First-principles data

| compound | symmetry | system | functional | remark | result |
|---|---|---|---|---|---|
| otherwise H-covered (000-1) surface of 4H-SiC | - | reaction BH2* → BH* + H* (decomposition of an adsorbed fragment; the group's H moves to a surface C atom that is two bonds from its site) at two neighbouring top atoms (C-BH2 and bare C), surface supercell of 0.98 nm² | transition-state theory on RPBE//r2SCAN+rVV10 | r2SCAN+rVV10 missed its lab check on barriers | lg(k/s⁻¹) at 1100 °C 9.4; lg(k/s⁻¹) at 1350 °C 10.0; lg(k/s⁻¹) at 1600 °C 10.4 |
| Al | Fm-3m | Cu_Al–Ti_Al defect pair, 108 atoms in the defect-free supercell | r²SCAN | this method missed its lab check on indium's pairs in Cu and Ag; may not be converged with the k-mesh | Eb of the most stable configuration found (Eb > 0 for attraction) 0.033 eV |
| B2 NiAl | Pm-3m | Ru on Al's site | PBEsol | not checked against measurements | ΔEf at a hydrostatic volume change ΔV/V0 = -1.5% 22 meV; ΔEf at a hydrostatic volume change ΔV/V0 = +1.5% -19 meV; ΔEf at -2% biaxial strain in the (001) plane -44 meV; ΔEf at +2% biaxial strain in the (001) plane -70 meV; ΔEf at -1% strain under uniaxial stress along [100] -2 meV; ΔEf at +1% strain under uniaxial stress along [100] -8 meV |
| freestanding (01-12)-oriented α-Ga2O3 (corundum structure, R-3c) film 14 cation layers thick | - | clean slab, indexed to a 5.0 × 5.0 × 13.4 Å bulk cell | LDA on r2SCAN+rVV10 geometries | not checked against measurements | surface energy (mean of both faces) 1.60 J/m²; energy relative to the bulk β (C2/m) phase 183.2 meV per cation; energy of the crystal that it was cut from relative to the bulk β (C2/m) phase -6.1 meV per cation; absolute vacuum-level difference between the two surfaces 0.00 eV |
| O vacancy near the interface of Hf0.5Zr0.5O2 on SiO2 on Si(001) | - | 0.1 Å into the amorphous Hf0.5Zr0.5O2 from interface 3, the second interface of SiO2 with Hf0.5Zr0.5O2, at a site bonded to 1 Si + 1 Zr | HSE06 | one site in one model | net spin moment of the cell at charge +2 0.00 μB; shortest Si-Zr internuclear distance across the vacancy with the defect in charge state +2 5.03 Å |
| aqueous equilibrium [NbO(OH)4(H2O)]⁻ + C2H2O4 ⇌ [NbO(C2O4)(OH)2(H2O)]⁻ + 2 H2O | - | ligand, in any protonation state: oxalate | r2SCAN-D4/SMD//B3LYP-D4 with 12 explicit outer waters | not checked against measurements, and ωB97M-V/SMD's mean absolute error on binding constants is 1.8 log units | log_10 K (25 °C) 12.7 |
| gas-phase dissociative ionization e⁻ + Ir(Me-amd)(C2H4) → Ir(Me-amd)⁺ + C2H4 + 2 e⁻ | - | Me-amd: N,N'-dimethylacetamidinato | ωB97M-V//ωB97X-D3(BJ) | not checked against measurements | 0 K thermochemical limit for the reaction 8.58 eV |
| Ge(100)-(2×1), with one H on each dimer atom | - | etch step (*Ge)2(*GeH)GeH + MeOH(g) → (*Ge)2(*GeH)Ge(OCH3) + H2(g) (MeOH replacing H), 1.28 nm² cell | r2SCAN+rVV10 | - | Ge-O distance at the transition state (a bond that the reaction forms) 2.04 Å; H-H distance at the transition state (a bond that the reaction forms) 1.08 Å; oxygen–hydrogen separation in the transition state for the bond that breaks 1.16 Å; germanium–hydrogen separation in the transition state for the bond that breaks 1.97 Å; lower bound on the imaginary frequency of the transition state 1214 1/cm |
| SiH3N(C(CH3)(NCH(CH3)2))(CH(CH3)2) on Si-terminated NiSi2(111) | - | - | r2SCAN+rVV10//rev-vdW-DF2 | the same calculation in rev-vdW-DF2 missed its lab check on binding energies | ΔG_ads (harmonic approximation, 200 °C, 10 Pa) 0.73 eV; ΔG_ads (harmonic approximation, 300 °C, 10 Pa) 1.02 eV; ΔG_ads (harmonic approximation, 400 °C, 10 Pa) 1.30 eV |
| MoP | P-6m2 | freestanding [0001]-oriented nanowire, 0.48 nm in diameter,, wire stoichiometry Mo2P2, 4 atoms in the 1D unit cell, temperature 300 K, axial current flow | PBEsol on rescaled r2SCAN geometries | not checked against measurements; partly reconstructed from the ideal cut | ballistic electrical conductance for a chemical potential shift of -0.2 eV 1.86 G₀; ballistic electrical conductance for a chemical potential shift of -0.1 eV 0.127 G₀; ballistic electrical conductance for a chemical potential shift of +0.1 eV 0.0576 G₀; ballistic electrical conductance for a chemical potential shift of +0.2 eV 0.995 G₀ |
| HfSiO4 | I41/amd | vacancy on the Si sublattice (V_Si), spin magnetic moments of 1 and 0 μB in charge states -3 and -4, respectively, metastable in charge state -3 | r²SCAN | one charge is never the lowest (negative U); an unsure charge correction; such barriers missed their lab check, and real ones can be far lower | activation barrier for capture of a hole at charge -4, Marcus model 0.47 eV |
| a-InGaZnO (In:Ga:Zn = 3:1:2) | - | Ga atom (bonded to 5 O; 3.03 Å from the defect) at an O vacancy (charge 0; the missing O was bonded to 2 In, 1 Ga and 1 Zn; nearest metals Ga at 1.5 Å, In at 1.9 Å, Zn at 2.0 Å, In at 2.6 Å and Ga at 3.0 Å) | r²SCAN | not checked against measurements; a learned potential made the glass; with the core hole its sign may differ | Ga 1s XPS binding energy shift (initial-state approximation) referenced to the mean of all Ga sites in the defect-free film 0.13 eV; Ga 1s BE shift (initial state only, same atom, defective minus pristine) -0.03 eV |
| gaseous BH2F | - | name: fluoroborane | B2GP-PLYP-D3(BJ)//ωB97X-D3(BJ) | - | vertical ionisation energy (VIE) 12.62 eV; adiabatic ionization energy 11.84 eV |
| amorphous InGaZnO4 generated with a cooling rate of 3 K/ps | - | In atom (bonded to 7 O; to 6 O without the defect; 2.84 Å from the defect) at interstitial H (charge -1; as a hydroxyl; nearest metals Ga at 2.4 Å, Zn at 2.5 Å, Zn at 2.6 Å, In at 2.7 Å and In at 2.8 Å) | r²SCAN | such values missed their lab check, which had only other elements; a learned potential made the glass; metals trap two of the electrons, and in HSE06 such forms are almost never as stable as charge +1; includes a lasting rearrangement of the glass | ¹¹⁵In quadrupolar coupling constant C_Q 186 MHz; electric field gradient asymmetry parameter 0.27 |
| two-atom system of uncharged H and Bi in free space | - | head-on approach along the lowest potential curve found, at the stated c.m. energy | scalar-relativistic LDA | not checked against measurements | classical turning point at 300 eV 0.390 Å; classical turning point at 1000 eV 0.232 Å; classical turning point at 3000 eV 0.1348 Å |
| a-InGaZnO (In:Ga:Zn = 3:2:1) | - | O atom (bonded to 3 In and 1 Ga; 2.40 Å from the defect) at interstitial H (charge -1; as H on metal; nearest metals Ga at 1.8 Å, In at 2.0 Å, Zn at 2.4 Å, In at 2.5 Å and Ga at 2.8 Å) | HSE06 on r2SCAN geometries | such values missed their lab check; a learned potential made the glass; usually not the lowest form at this charge; includes a lasting rearrangement of the glass | C_Q(¹⁷O) 2.20 MHz |